Calculated properties

Crystal  Space group  System  Method  Remark  Substitution energy [eV]
orthorhombic Cu2GeSe3  Imm2  Sn substituting for Se (next to 2 Cu and 2 Ge), 1 in 15  hybrid DFT (HSE06)  -  1.22
2H-CuO<sub>2</sub>Y  P6<sub>3</sub>/mmc  point defect Br<sub>O</sub>, substituted fraction x = 1/16  DFT-PBEsol  -  3.85
Cd<sub>2</sub>HgTe<sub>3</sub>  Cc  point defect Al<sub>Hg</sub>, substituted fraction x = 1/6  r²SCAN+rVV10+SOC  doubtful: it includes the strain energy of another functional's geometry  0.07
Hf<sub>2</sub>O  Pnnm  point defect Se<sub>O</sub>, substituted fraction x = 1/8  DFT (r2SCAN)  doubtful  5.08
Ga<sub>2</sub>Mg<sub>3</sub>PdY<sub>3</sub>  P31m  point defect Ca<sub>Y</sub>, substituted fraction x = 1/9  r²SCAN+D3(BJ)-ATM  -  0.76
As<sub>2</sub>CaSrZn  Cmc2<sub>1</sub>  point defect S<sub>As</sub> (6-fold site), substituted fraction x = 1/12  r²SCAN+SOC  doubtful  -0.23
Pb<sub>2</sub>Pd<sub>3</sub>Se<sub>2</sub>  R-3m  point defect Sb<sub>Pb</sub> (6-fold site), substituted fraction x = 1/8  DFT-PBEsol  -  0.33
Al<sub>3</sub>Pt<sub>5</sub>  Pbam  point defect Tl<sub>Al</sub> (next to 2 Al and 10 Pt), substituted fraction x = 1/12  DFT (r2SCAN)  -  2.82
Ba<sub>2</sub>CdO<sub>6</sub>W  I4/m  point defect Ca<sub>Ba</sub>, substituted fraction x = 1/6  DFT (LDA)  doubtful: it includes the strain energy of another functional's geometry  0.65
Ca3AsClBr2  P4/mmm  Ge substituting for As, 1 in 4  DFT (r2SCAN)  -  2.98
Ni2SnAs  Pmmn  Ge substituting for Sn, 1 in 8  N12  -  0.23
hexagonal Si<sub>3</sub>Ti<sub>5</sub>  -  point defect C<sub>Si</sub>, substituted fraction x = 1/12  PET-MAD-S 1.6 (machine-learned potential)  -  1.76
Cd<sub>2</sub>MgSTe<sub>2</sub>  Cm  point defect I<sub>Te</sub> (next to 2 Cd and 2 Mg), substituted fraction x = 1/12  r²SCAN+D4  -  0.80
D019 Co<sub>3</sub>W  -  point defect Ti<sub>W</sub>, substituted fraction x = 1/6  DFT-PBEsol  -  -0.87
TaRuPd2  P4/mmm  Mn substituting for Ru, 1 in 8  hybrid DFT (HSE06)  doubtful: it includes the strain energy of another functional's geometry  -0.09
Ag<sub>2</sub>MgSnTe<sub>4</sub>  I-4  point defect Ga<sub>Sn</sub>, substituted fraction x = 1/5  hybrid DFT (HSE06)  -  0.20
chalcopyrite-type Sb<sub>2</sub>SnZn  -  point defect Ag<sub>Sn</sub>, substituted fraction x = 1/8  SevenNet-l3i5 (machine-learned potential)  -  0.46
As<sub>4</sub>BeMgSi<sub>2</sub>  I-4  point defect Sn<sub>Si</sub> (site 2 of 2), substituted fraction x = 1/16  SCAN+rVV10  doubtful: it includes the strain energy of another functional's geometry  0.11
Ag<sub>6</sub>AlIn  P4/mmm  point defect Cd<sub>Ag</sub> (next to 8 Ag, 2 Al and 2 In), substituted fraction x = 1/24  OFR2  doubtful: it includes the strain energy of another functional's geometry  0.06
PtRhSi  F-43m  point defect Au<sub>Pt</sub>, substituted fraction x = 1/8  SG4  -  0.96
MgSc<sub>4</sub>Y  P4/mmm  point defect Hf<sub>Y</sub>, substituted fraction x = 1/4  SG4  doubtful: it includes the strain energy of another functional's geometry  0.26
As<sub>3</sub>Ga<sub>4</sub>InSb<sub>2</sub>  R3m  point defect Pb<sub>Ga</sub> (next to 3 As and 1 Sb), substituted fraction x = 1/12  DFT (r2SCAN)  -  1.10
SnTe  Pnma  point defect Pb<sub>Sn</sub>, substituted fraction x = 1/16  rVV10  -  -0.12
chalcopyrite MgSiAs2  I-42d  Cu substituting for Si, 1 in 10  r²SCAN+rVV10  doubtful: it includes the strain energy of another functional's geometry  2.57
HfSn3Se8  P-1  Sb substituting for Se (site 1 of 4), 1 in 16  rVV10  doubtful  0.85
Ga<sub>4</sub>LaPt<sub>6</sub>  P-6m2  point defect Li<sub>Ga</sub> (9-fold site), substituted fraction x = 1/12  MS-PBEl  doubtful: it includes the strain energy of another functional's geometry  0.46
stannite-type Cu<sub>2</sub>GeS<sub>4</sub>Zn  -  point defect Fe<sub>Cu</sub>, substituted fraction x = 1/10  r²SCAN+rVV10  -  0.58
CaPdCuZn  R3m  La substituting for Ca, 1 in 8  SOGGA  doubtful: it includes the strain energy of another functional's geometry  -0.41
tetradymite-type Bi<sub>2</sub>SeTe<sub>2</sub>  -  point defect Br<sub>Te</sub>, substituted fraction x = 1/14  r²SCAN+D3(BJ)-ATM  -  -0.22
wurtz-stannite Ag<sub>2</sub>CdGeS<sub>4</sub>  -  point defect Si<sub>Ge</sub>, substituted fraction x = 1/4  DFT (LDA)  doubtful: it includes the strain energy of another functional's geometry  -1.16
GaTeY<sub>2</sub>  C2/c  point defect Si<sub>Ga</sub>, substituted fraction x = 1/10  DFT-PBEsol  -  -0.46
Cu<sub>2</sub>Zn<sub>10</sub>Zr  P-1  point defect Au<sub>Zn</sub> (10-fold site), substituted fraction x = 1/20  SOGGA  doubtful: it includes the strain energy of another functional's geometry  -0.17